Computed values

## reduced-density amorphous InGaZnO4 (ρ = 5.24 g cm⁻³), O atom (bonded to 2 In and 2 Zn; 3.83 Å from the defect) at an O vacancy (charge +2; the missing O was bonded to 1 In, 1 Ga and 1 Zn; nearest metals Zn at 2.2 Å, Ga at 3.0 Å, Zn at 3.4 Å, In at 3.4 Å and Zn at 3.4 Å)
LAK on r2SCAN geometries results
remark: such values missed their lab check; a learned potential made the glass; the structure isn't a minimum in HSE06; includes a lasting rearrangement of the glass
¹⁷O NMR quadrupolar coupling parameter C_Q: 2.40 MHz